Calculated properties

Formula	Space group	System	Method	Remark	Result
CdHg₃Zn₃Te₇	R3m	-	CAM-B3LYP	-	calculated largest gap near EF 2.950 eV; calculated electronic gap between occupied and empty levels 2.950 eV
perovskite ZnGeO₃	Pnma	In-for-Zn substitution, 1 in 8	hybrid DFT (HSE06)	doubtful: it includes the strain energy of another functional's geometry	substitution energy E_sub 1.84 eV
MnAl₅(10-10) slab	P-62m	16.2 Å film	DFT (r2SCAN)	-	⟨dNN⟩ 2.574 Å; slab thickness between the outermost nuclei 14.71 Å; minimum nearest-neighbour distance 2.530 Å
IrRh2Zn	I-4m2	(100) surface, 3.8 Å film	rVV10	-	work function Φ 5.09 eV
SnGe₆Si	Amm2	neutral antisite Ge on the Sn sublattice, 32-atom cell	DFT-PBEsol	-	calculated electronic gap between occupied and empty levels 0.000 eV
Ag₄AlGa₃S₈	C2	-	DFT (r2SCAN)	-	ΔHf -0.71 eV/atom
ScRhCu2	P4/mmm	neutral Rh vacancy, 32-atom cell	DFT (r2SCAN)	-	electronic density of states near the Fermi level (within about 0.4 eV) 0.337 states/eV per atom
HfTi₂SiO₈	Cmm2	Bi-for-Ti substitution (site 2 of 2), 1 in 4	DFT-PBEsol	-	substitution energy E_sub 7.49 eV
ThSe₂Cl₂	C2/m	sheet, 2 layers	HSE12	-	calculated lowest direct bandgap 2.796 eV; harmonic mean of the directional hole effective masses 4.550 m_e
VSnO₂(11-20) slab	R-3m	7.6 Å film	HSE03	-	calculated energy gap 0.00 eV
MgZn5O6	Pm	Cu substituting for Zn (site 3 of 5), 1 in 10	GW (G₀W₀@r²SCAN)	-	calculated electronic gap between occupied and empty levels 1.680 eV
MoWPt₄Si₆	Pm	-	DFT-PBEsol	-	V/N 14.6 Å³/atom
Sc₃S₂(0001) slab	R-3c	11.7 Å film	mBEEF	-	electronic density of states near the Fermi level (within about 0.2 eV) 0.917 states/eV per atom
BaGaSnSb₃	P2₁/m	-	hybrid DFT (HSE06)	doubtful: it includes the strain energy of another functional's geometry	ΔHf -0.38 eV/atom
Bi5SbS3Te6	-	neutral Bi-on-S antisite (site 2 of 3) in a sheet, 30-atom cell	DFT-PBEsol	-	calculated largest gap near EF 0.574 eV; calculated electronic gap between occupied and empty levels 0.000 eV
Rh3Pt	P63/mmc	(0001) surface, 8.8 Å film	HISS	-	electronic density of states near the Fermi level (within about 0.2 eV) 0.986 states/eV per atom